Calculated properties

| Crystal | System | Method | Remark | Result |
|---|---|---|---|---|
| a-In-Zn-O (cation ratio In:Zn = 1:2) | O atom (neighbours Zn at 2.04 Å (which has 4 O), In at 2.12 Å (5 O), In at 2.16 Å (6 O), In at 2.25 Å (6 O)), quenched structure 1, no defects, broadening of 1 eV, energy axis shifted so the ZnO peak matches experiment | r2SCAN with a full core hole | such values missed their lab check; a learned potential made the glass | onset of the O K-edge absorption (where the cross-section reaches 0.25 Mb) 531.74 eV; centroid of the O K-edge absorption (over 528 to 548 eV) 538.19 eV; peak energy of the O K-edge absorption (1st of 2 peaks) 534.0 eV; peak energy of the O K-edge absorption (2nd of 2 peaks) 538.1 eV |
| α-cristobalite SiO2(101) with 4.9 single silanols per nm² | reaction O-Si(OH)(OEt)2* + H2O → O-Si(OH)2(OEt)* + EtOH (co-reactant's ligand exchange; following O-H* + Si(OEt)4 → O-Si(OEt)3* + EtOH and then O-Si(OEt)3* + H2O → O-Si(OH)(OEt)2* + EtOH; the grafted Si is bonded to one O of the surface), 1.63 nm² cell | r2SCAN+rVV10 | - | highest occupied level of the slab (before the step, relative to vacuum) -7.20 eV; lowest unoccupied level of the slab (before the step, relative to vacuum) -1.26 eV; change in the cell's outward dipole (at the transition state, from the surface before the step) 0.13 e Å |